Simulation summary

Calculations on Si vacancy in CaSi (space group Cmcm) with PBEsol + dilute-defect thermodynamics with r²SCAN vibrations (remark: the same calculation in r2SCAN missed its lab check on diffusion in compounds) yield a log₁₀ of the thermal-equilibrium defect concentration per lattice site at 400 °C at exact stoichiometry of -11.3, a base-10 logarithm of the equilibrium number of defects per lattice site at 400 °C in off-stoichiometric material with 0.2 at.% excess calcium of -2.4 and a base-10 logarithm of the equilibrium number of defects per lattice site at 400 °C in off-stoichiometric material with 0.2 at.% excess silicon of -16.3.